Calculated properties

r2SCAN on r2SCAN+rVV10 geometries gives an O atom (in a molecule with no bond to the surface; bonded to C and Si; accepting an H bond from O) of intact adsorbed SiMe3(OMe) on amorphous SiO₂ with 4.1 OH groups/nm² (adsorbate coverage of 0.69 per nm²) (remark: one small patch, and a learned potential made the glass; the surface is metastable, as it has a lower form) a Bader charge of O (ground state) of -1.38 e, a Bader charge of O (with the core hole, counting its charge) of -0.79 e and an adsorbate's gain of Bader electrons with the core hole (which overstates the charge transfer) of 0.09.